Formula; System; Method; Remark; Result
amorphous HfO2 with 6.7 OH/nm²; "reaction Hf(NMe2)4 → HfC8H24N4(H)* (in which the surface's O-H bond parts, with what it took from the surface in brackets; Hf(NMe2)4 = tetrakis(dimethylamido)hafnium) at a full inhibitor layer of 1-octanethiol (bound by OctSH + OH* → C8H17S* + H2O; 4.2 per nm²), lateral cell area: 1.19 nm²"; ωB97M-V//r2SCAN+rVV10; "not checked against measurements; from a constrained structure, not a true saddle; one patch of a glass that a learned potential made"; "saddle-point energy relative to the isolated reactants 2.83 eV; activation energy from the adsorbed state 3.59 eV"
clean Ru(0001); "tricarbonyl(trimethylenemethane)ruthenium adsorbed on a full inhibitor layer of FC6H4NH2 (bound by FC6H4NH2 → C6H5NF* + ½ H2; 2.5 per nm²), less one molecule per cell,, lateral cell area: 1.57 nm²"; r2SCAN+rVV10; "not checked against measurements; it binds more strongly between the inhibitors"; adsorption energy for molecular (undissociated) adsorption, negative if favorable -0.56 eV
pristine TiN(100); "reaction Mo(cht)(CO)3 → C10H7MoO3* + H* (by C-H scission, on the surface's metal atoms; Mo(cht)(CO)3 = tricarbonyl(cycloheptatriene)molybdenum) at a full inhibitor layer of trimethoxy(propyl)silane (bound by Si(nPr)(OMe)3 → SiC5H13O2* + CH3O*; 1.7 per nm²), less one molecule per cell,, lateral cell area: 1.78 nm²"; rev-vdW-DF2//r2SCAN+rVV10; "not checked against measurements; its electronic state is in doubt"; reaction energy from the separated reactants to the adsorbed products -0.81 eV
amorphous SiO2 with 4.1 OH/nm²; "reaction O-H* + Ru(tmm)(CO)3 → O-Ru(CO)3(tmm·H)* (Ru(tmm)(CO)3 = tricarbonyl(trimethylenemethane)ruthenium) at a full inhibitor layer of benzoic acid (bound by PhCOOH + OH* → C7H5O2* + H2O; 3.4 per nm²), 1.45 nm² surface unit cell, gas-phase pressure of 10 Pa"; transition-state theory on optB88-vdW//r2SCAN+rVV10; "not checked against measurements; from a constrained structure, not a true saddle; one patch of a glass that a learned potential made; other bonds change too; the final products' energy is unknown; the slab has a lower form; with estimated vibrations"; "log₁₀ of the net reaction rate per surface site (s⁻¹) at 150 °C, side reactions ignored -29.0; log₁₀ of the net reaction rate per surface site (s⁻¹) at 250 °C, side reactions ignored -23.8; log₁₀ of the net reaction rate per surface site (s⁻¹) at 350 °C, side reactions ignored -20.2"
clean W(110); "bis(acetylacetonato)dioxomolybdenum adsorbed on a full inhibitor layer of acetylacetone (enol) (bound by Hacac → C5H7O2* + ½ H2; 2.7 per nm²), lateral cell area: 1.48 nm²"; optB88-vdW//r2SCAN+rVV10; not checked against measurements; adsorption energy for molecular (undissociated) adsorption, negative if favorable -1.07 eV
Mo(110)-(2×1)-O (0.5 ML, threefold hollow sites); "MoO2Cl2 adsorbed on a full inhibitor layer of butanethiol (bound by BuSH → C4H9S* + ½ H2; 5.0 per nm²), less one molecule per cell,, 1.82 nm² surface unit cell, gas-phase pressure of 10 Pa"; transition-state theory on optB88-vdW//r2SCAN+rVV10; "not checked against measurements; the reference layer relaxed to a lower form; with estimated vibrations"; log₁₀ of the equilibrium fractional surface coverage of the undissociated molecule at 400 °C, reactions excluded -7.8
clean Cu(111); "reaction [C6H6N]* + Si(NCO)4 → NCO* + [C6H6N]Si(NCO)3 at a full inhibitor layer of aniline (bound by aniline → C6H6N* + ½ H2; 5.4 per nm²), less one molecule per cell,, lateral cell area: 1.48 nm²"; rev-vdW-DF2//r2SCAN+rVV10; "not checked against measurements; a higher saddle may lie on the way; a lower path may exist; an inhibitor lifts off the surface, over an unknown barrier; an unconfirmed saddle; its electronic state is in doubt; the true top may be higher"; "saddle-point energy relative to the isolated reactants 0.82 eV; activation energy from the adsorbed state 1.23 eV"